| formula | symmetry | system | theory | result |
|---|---|---|---|---|
| monoclinic VSnS$_{4}$ | C2/m, no. 12 | sheet, 1 layer | rVV10 | average nearest-neighbor distance ⟨d$_{NN}$⟩ 2.410 Å; thickness excluding van der Waals radii 2.897 Å; unit cell dimension a 3.514 Å; unit-cell parameter b 6.362 Å |
| Nb3Mo2Ru | Cmmm | (010) surface, 20.2 Å film | r2SCAN | average nearest-neighbor distance ⟨d$_{NN}$⟩ 2.723 Å; film thickness measured between the outermost atomic centers 18.03 Å; minimum atomic pair distance r$_{min}$ 2.621 Å |
| Y$_{6}$MnSn$_{2}$ | - | (10-10) film, about 14 Å thick (on the ordered crystal's own axes), with Ge for the outermost Sn | PBEsol | average nearest-neighbor distance ⟨d$_{NN}$⟩ 2.967 Å; thickness excluding van der Waals radii 12.00 Å; nearest-neighbour distance from a substitution site to the rest of the slab 2.882 Å |
| monoclinic aluminum telluride (Al$_{2}$Te$_{3}$) | Cc, no. 9 | (010) surface plane, 12.7 Å film | HSE06 | average nearest-neighbor distance ⟨d$_{NN}$⟩ 2.570 Å; film thickness measured between the outermost atomic centers 11.11 Å; minimum atomic pair distance r$_{min}$ 2.511 Å |